Calculated properties

Q: What does r2SCAN meta-GGA give for CoSi [P213] (B20 structure, relaxed tension in the [100] direction)?
A: The transverse strain along [010] at 1% tensile strain is -0.3 %, the transverse strain along [010] at 2.5% tensile strain is -0.7 %, the transverse strain along [010] at 5% tensile strain is -1.3 %, the transverse strain along [010] at 7.5% tensile strain is -1.9 %, the transverse strain along [010] at 10% tensile strain is -2.5 % and the transverse strain along [010] at 12.5% tensile strain is -3.0 %.

Task: estimate the r2SCAN+rVV10 result for a rutile-type TiO2–GeO2 superlattice with (101) interfaces (1 + 3 cation planes per period, cell relaxed to zero stress, P21/c) (remark: not checked against measurements).
Answer: CN_eff(Ge) 6, largest Ge displacement magnitude u_max from ideal positions 0.05 Å and largest O displacement magnitude u_max from ideal positions 0.08 Å

Q: What does GGA-PBEsol give for the ledge along [001] on the (110)-oriented surface of Ir [Fm-3m] (no reconstruction, monolayer-high) (remark: not checked against measurements; not converged with the slab's thickness or the k-mesh; not resolved from the numerical error)?
A: The prefactor A of the repulsive energy per unit length A/w² between steps a distance w apart is 371 meV Å.

Task: estimate the HSE06 hybrid DFT result for monoclinic (P21/c) Hf0.5Zr0.5O2 with Ge on 3.12% of the cation sites and Ce on 3.12% of the cation sites (stress-free, one quasi-random Hf15Zr15GeCeO64 cell) (remark: not checked against measurements).
Answer: calculated electronic band gap (counting any defect levels) 4.25 eV

Q: What does RPBE ΔSCF on r2SCAN+rVV10 geometries give for a surface Ru atom (bonded to 2 H and 9 Ru; level with the adsorbate-free surface's top heavy atom) beside reacted SiH2(NEt2)2 (turned into C8H23N2Si (with H from the slab, on Ru)) on 1 ML H(fcc)/Ru(0001) (surface coverage 0.63 nm⁻²) (remark: its lab check passed, but had no case like this; other products may be lower)?
A: The binding energy of the Ru 3d5/2 photoemission line (zero at the Fermi level, calibrated using one measured line) is 279.68 eV and the Ru 3d5/2 BE shift from the substrate signal is -0.32 eV.

Task: estimate the r2SCAN meta-GGA result for an O atom (bonded to 3 In and 1 Ga; 3.38 Å from the defect) at an O vacancy (charge +2; the missing O was bonded to 1 In and 2 Ga; nearest metals Ga at 2.3 Å, Ga at 2.4 Å, In at 2.6 Å, Zn at 2.8 Å and Ga at 3.1 Å) in amorphous phase of In-Ga-Zn-O with 2:3:1 cation stoichiometry (remark: not checked against measurements; a learned potential made the glass; includes a lasting rearrangement of the glass; without the cell's charged background, about 0.2 eV higher per unit of positive charge; with the core hole its sign may differ).
Answer: initial-state O 1s core-level binding energy shift relative to the O average in the defect-free film -0.12 eV and initial-state oxygen 1s core-electron binding energy minus that of the same atom without the defect 0.03 eV

Task: estimate the RPBE//rev-vdW-DF2 result for CH3O(ads) on Rh(211) (1.7 CH3C5H4/nm² preadsorbed) (supercell area of 1.78 nm²) (remark: the same calculation in rev-vdW-DF2 missed its lab check on clean surfaces; the layer has a lower arrangement that the search missed; the clean surface's cell may differ in width).
Answer: change in adsorption energy relative to the clean surface (positive = weaker binding) 0.13 eV

Task: estimate the ωB97M-V/SMD//B3LYP-D4 result for Si–O cleavage by H3PO4 at SiF2-O in the SiF2O(SiH2O) ring (strained-SiO2 cluster model, aqueous) (associative pathway, 3 additional explicit waters, etchant concentration 1 mol/L) (remark: this method missed its lab check).
Answer: effective activation Gibbs energy at 25 °C (maximum rise above the lowest preceding minimum, reactants included) 42.2 kJ mol⁻¹ and base-10 logarithm of the per-bond Eyring rate in s⁻¹ at 25 °C and an etchant concentration of 1 mol L⁻¹ 5.4

Q: What does PBEsol (partly with r2SCAN force constants) + T-matrix and Boltzmann transport give for a tungsten dopant on a carbon site in 4H-SiC (4H polytype, hexagonal C site, charge state +2, W relaxed off-center, resembling a vacancy-interstitial pair, free-carrier scattering neglected, directionally averaged) (remark: the same calculation in r2SCAN missed its lab check on dopants that give free carriers; the defect's scattering is probably a little low; rough, as it's largely extrapolated to long waves; from a small supercell, whose images affect the defect strongly)?
A: The lattice thermal conductivity κL (300 K, 1e21 defects/cm³) is 22.8 W m-1 K-1.

Task: estimate the harmonic transition-state theory on optB88-vdW//rev-vdW-DF2 result for the bond-breaking step that turns adsorbed HCHO into adsorbed CH2 plus oxygen adatom on Si/Ti-terminated Ti5Si3(0001) (remark: the same calculation in rev-vdW-DF2 missed its lab check on barriers; the program warned about an electronic state).
Answer: log₁₀ of the forward rate constant kf (s⁻¹) at 200 °C 7.5, log₁₀ of the forward rate constant kf (s⁻¹) at 300 °C 8.5, log₁₀ of the forward rate constant kf (s⁻¹) at 400 °C 9.2 and log10 of the reaction probability per incident gas molecule at 300 °C 0.0

Task: estimate the HSE06-D3(BJ)//r2SCAN+rVV10 result for the etch step (*Ge)(*GeH)2GeI + HI(g) → (*GeH)2GeI2 + *GeH (HI breaking the Ge-Ge back bond) on H-terminated Ge(110) (one H per surface Ge atom) (cell area 1.36 nm²) (remark: its k-points omit Γ, so the gap may be too wide; other bonds change too).
Answer: calculated thin-slab band gap including surface states with the products adsorbed 2.21 eV

Task: estimate the HISS result for Cd on Ga's site next to Cd on Ga's site in wurtzite GaN [P63mc] (net spin 1 μB at charge -1 and 0 μB at charge -2) (remark: the pair isn't bound at some charges; such values missed their lab check).
Answer: lattice relaxation energy in charge state -1, starting from the relaxed structure of charge state -2 0.49 eV, Huang-Rhys parameter for charge state -1, from the relaxed geometry of charge state -2 12, effective vibrational energy ħΩ of the charge -1 state along the -1/-2 configuration coordinate 33 meV, lattice relaxation energy in charge state -2, starting from the relaxed structure of charge state -1 0.56 eV, Huang-Rhys parameter for charge state -2, from the relaxed geometry of charge state -1 13 and effective vibrational energy ħΩ of the charge -2 state along the -1/-2 configuration coordinate 37 meV

Task: estimate the r2SCAN+rVV10 result for the reaction O-GaEt2* + N2O → O-GaEt(OEt)* + N2 (oxidant's insertion; following O-H* + GaEt3 → O-GaEt2* + C2H6; the grafted Ga is bonded to one O and one OH of the surface) on α-cristobalite SiO2(101) surface with 4.9 single silanol groups/nm² (cell area 1.63 nm²).
Answer: product bond length r(Ga–O) for the newly formed bond 1.82 Å and product bond length r(C–O) for the newly formed bond 1.43 Å

Q: What does PBEsol on HSE06 geometries give for Al on Ge's site next to Al on Ge's site in α-quartz GeO2 [P3121] (charge -1, spin 1/2, about C1 symmetry, nucleus: Ge with 4 O at 1.71 to 1.76 Å, 3.97 Å from the atom with the most spin) (remark: the isotropic part lacks core polarization)?
A: The isotropic component of the germanium-73 hyperfine tensor is 3.21 MHz and the ⁷³Ge dipolar hyperfine constant T (A∥ = a_iso + 2T) is -0.08 MHz.

Task: estimate the ωB97M-V//ωB97X-D3(BJ) result for the gas-phase reaction Si(CH3)3(N(CH3)2) + CH3CH2OH → Si(CH3)3(OCH2CH3) + HN(CH3)2 (remark: this method missed its lab check on activation energies).
Answer: ΔH‡(298 K) relative to separated reactants on the singlet surface 72.2 kJ mol⁻¹

Q: What does CCSD(T)//ωB97X-D3(BJ) give for the gas-phase ligand-exchange reaction HfHF3 + AlH3 → HfH2F2 + AlH2F (remark: not checked against measurements)?
A: The molar reaction enthalpy ΔrH at T = 298 K is 41.7 kJ mol⁻¹.

Task: estimate the r2SCAN+rVV10 result for one HF molecule in silicon-rich a-SiN:H ([H] = 13 at.%, cell composition Si52N56H16) (lowest-energy solute site in one amorphous cell, centred 1.1 Å from the nearest atom of the solute-free host, minimum solute–host separation r(H–N) = 1.57 Å) (remark: not checked against measurements; the glass is a bond-switching model; for the intact gas, which may also react with the glass).
Answer: energy of solution from the gas phase (negative if energetically favourable) -0.67 eV and zero-point energy correction to the solution energy 0.06 eV

Task: estimate the HSE06 on r2SCAN geometries result for an O atom (bonded to 4 Ga; 2.34 Å from the defect) at an O vacancy (charge 0; the missing O was bonded to 3 Ga; nearest metals Ga at 1.4 Å, Ga at 1.7 Å, Ga at 2.5 Å, Ga at 3.3 Å and Ga at 3.4 Å) in non-crystalline Ga2O3 (remark: such values missed their lab check; a learned potential made the glass).
Answer: C_Q(¹⁷O) 2.65 MHz

Q: What does r2SCAN with semicore states give for an O atom (bonded to 3 In at 2.02 to 2.16 Å) in amorphous indium zinc oxide with an atomic In:Zn ratio of 5:1 (quenched sample no. 7, free of defects) (remark: such values missed their lab check; a learned potential made the glass)?
A: The C_Q(¹⁷O) is 5.11 MHz.

Task: estimate the PBEsol on rescaled r2SCAN geometries result for interstitial fluorine in Ti2CN [I41/amd] (most stable site, F takes a site of N and pushes that atom out, F next to 6 Ti and 2 C and 1 N, one N atom moved from its own site to a site of C, host C displaced off the lattice sites, F taken from F2 gas) (remark: not checked against measurements; the lowest interstitial has a host atom off its site, which may take a high barrier to reach; in the undisturbed crystal it would dissolve less, bind to vacancies much more strongly and perhaps move faster).
Answer: heat of solution without zero-point correction 0.87 eV and ΔE_sol (with r2SCAN ZPE correction) 0.90 eV

Q: What does GGA-PBEsol give for sphalerite-structure GaN:(Be,Sn) with 8.33 at.% Be and 8.33 at.% Sn relative to all cations (σ = 0, single SQS configuration, Ga40Be4Sn4N48) (remark: not checked against measurements)?
A: The unit-cell dimension a is 4.493 Å.

Task: estimate the LAK with a full core hole on r2SCAN geometries result for an O atom (of a hydroxyl; neighbours Zn at 1.94 Å (which has 4 O), Zn at 2.08 Å (4 O), Zn at 2.20 Å (4 O); H at 0.968 Å; 0.97 Å from the defect) at interstitial H (charge +1; as a hydroxyl; nearest metals Zn at 2.3 Å, Zn at 2.4 Å, Zn at 2.4 Å, Zn at 2.6 Å and Ga at 3.6 Å) in amorphous gallium zinc oxide with an atomic Ga:Zn ratio of 1:1 (remark: such values missed their lab check; a learned potential made the glass).
Answer: shift in the O K-edge absorption threshold with respect to the same atom without the defect 1.54 eV and ΔE_centroid (O K-edge XAS, relative to the same atom without the defect) 0.90 eV

Q: What does r2SCAN-D4//ωB97X-D3(BJ) give for the Ta(CH3O)5···O pre-reaction complex for gas-phase abstraction leading to Ta(CH3O)4(HCHO) + OH (in the S = 1 spin state) (remark: not checked against measurements)?
A: The relative enthalpy at 298 K (vs. separated reactants) is -117.4 kJ mol⁻¹.

Task: estimate the GGA-PBEsol result for P dopant at the fcc-Cu Σ27[1-10](115) STGB (one solute per 1.00 nm² of boundary area) (remark: only its sign in r2SCAN was checked against measurements).
Answer: change in Griffith work of interfacial separation per solute atom (Rice-Wang, negative if embrittling), solute kept at the site where cleavage finds it -0.59 eV

Task: estimate the r2SCAN molecular dynamics result for one impact of a neutral 50 eV Ar atom on structurally reorganized variant of NH2- and NH-bearing amorphous Si3N4 (polar angle 55° from the surface normal, flight line 1.34 Å from H 2.4 Å down from the top and 1.36 Å from N 3.0 Å down from the top, slab temperature 0 K) (remark: not checked against measurements; one trajectory, not a mean; a learned potential made the glass).
Answer: kinetic energy Ek of Ar after scattering from the surface 12.47 eV, reflected Ar energy as a percentage of its incident energy 24.9 %, Ar reflection angle (from the surface normal) 64 ° and scattering angle of reflected Ar relative to the incident direction 79 °

Q: What does r2SCAN on HSE06 geometries give for a vanadium dopant on a gallium site in InGaZnO4 [P2/m] (Ga and Zn ordered in rows, charge 0, spin 1, about Cs symmetry, nucleus: O with 1 V at 1.89 Å, 2 Zn at 1.98 Å and 1 Ga at 2.15 Å, 1.89 Å from the atom with the most spin) (remark: in a test radical the isotropic part was over 25% off the all-electron value)?
A: The isotropic ¹⁷O HFCC is 1.52 MHz and the axial component of the ¹⁷O hyperfine tensor, (A∥ − A_iso)/2 is -2.15 MHz.

Task: estimate the HSE06 hybrid DFT result for an O vacancy near the interface of HfO2/SiO2 on the (001) surface of Si (in amorphous HfO2, 4.6 Å away from interface 3, which is the second interface between SiO2 and HfO2, with 3 bonds to Hf) (remark: one site in one model; one charge is only metastable; includes a wider rearrangement of the stack; not converged with the cell's size; a lower structure may be missing; this method missed its lab check; includes rebonding).
Answer: ΔQ between the relaxed geometries of charge states +2 and +1 38.5 amu^½ Å

Task: estimate the GGA-PBEsol result for MoCo2B4 [Immm] (remark: not checked against measurements).
Answer: Fermi surface area (both spin channels included) 21.0 Å⁻², average Fermi velocity 4.52 ×10⁵ m/s and DOS at EF 0.260 states/(eV atom)

Task: estimate the ωB97M-V//ωB97X-D3(BJ) result for the gas-phase ligand exchange GeCl3CH2CH3 + Zn(C2H5)2 → GeCl2(CH2CH3)2 + Zn(C2H5)Cl (remark: not checked against measurements).
Answer: ΔH‡(298 K) relative to separated reactants on the singlet surface 65.3 kJ mol⁻¹

Q: What does ωB97M-V/C-PCM//B3LYP-D4 with no outer waters give for the reaction of [As(H3SiO4)(OH)2] with H4SiO4 in water to give [As(H3SiO4)2(OH)] and H2O (ligand, in any protonation state: silicate) (remark: not checked against measurements, and ωB97M-V/SMD's mean absolute error on binding constants is 9.3 log units)?
A: The log Keq at 25 °C is -0.7.

Q: What does r2SCAN meta-GGA give for Si self-diffusion along the Σ7 (321)[-111] symmetric tilt grain boundary in diamond-cubic Si (Q = 0) (remark: not checked against measurements)?
A: The Si vacancy formation energy is 0.96 eV and the energy required to form a Si self-interstitial is 1.71 eV.

Q: What does PBEsol + Landauer transport give for Cl impurity at the bcc W Σ9 (114)[1-10] symmetric tilt GB (solute in interstitial positions, 4.69 per nm² of boundary area) (remark: the same calculation in r2SCAN missed its lab check on pure metals' clean boundaries; the solute changed the boundary's structure; the functionals differ widely on the added resistance; may not be converged)?
A: The ΔγGB (specific resistance change from the clean GB) is 0.38 fΩ m², the RA product is 1.60 fΩ m², the electron reflection coefficient R (mean) is 60.4 % and the area-normalized Landauer conductance is 0.3772 ×10¹⁵ S/m².